Computed values

WC gives MgAgAs-type ScAuSn (remark: doubtful: the gap is so narrow that the bands may be crossed or inverted) a calculated smallest direct gap of 1.356 eV.

GGA-PBEsol gives NaSr2Nb3O10 (P4/mmm) a calculated smallest direct gap of 1.862 eV.

HSE06 hybrid DFT gives SrSnSe2 (Cm) a calculated smallest direct gap of 0.782 eV.

PBEsol0 gives Pb3SnO6 (R-3) (at 1.5 gigapascals) a calculated smallest direct gap of 3.503 eV.

r2SCAN+D3(BJ) gives H2AlBr5 (P1) a calculated smallest direct gap of 4.904 eV.

HSE06 hybrid DFT predicts that Pb5SSe2Te2 (I4mm) has a calculated smallest direct gap of 0.929 eV.

HSE06 hybrid DFT predicts that Mg2Hg2Se3Te (R3m) (-2% equibiaxial strain in (11-20)) has a calculated smallest direct gap of 0.766 eV, an energy relative to the unstrained cell of 5.455 meV/atom and a mean in-plane stress, positive in tension of -1.474 GPa.

HSE06 hybrid DFT gives TiSiC2 (P-4m2) (-2% uniaxial strain parallel to [001]) a calculated smallest direct gap of 1.163 eV.